formula & system & functional & remark & reacting C-H distance at the transition state [Å] & reacting H-W distance at the transition state [Å] & reacting C-W distance at the transition state [Å] \\
\hline
clean (110) surface of tungsten & reaction MoO2(acac)2 → C10H13MoO6* + H* (by C-H scission; MoO2(acac)2 = bis(acetylacetonato)dioxomolybdenum) at a full inhibitor layer of butanethiol (bound by BuSH → C4H9S* + ½ H2; 6.1 per nm²), less one molecule per cell,, 1.48 nm² of surface per supercell & r2SCAN+rVV10 & an unconfirmed saddle; the reference layer relaxed to a lower form & 1.60 & 1.86 & 2.51 \\